{"formula": "ordered Hf0.5Ti0.5Nb4", "sg": "No. 65", "xc": "DFT (LDA)", "remark": "doubtful: it includes the strain energy of another functional's geometry", "TiNb4–HfNb4 mixing energy (Fmmm endmembers as reference) [meV atom⁻¹]": -0.983}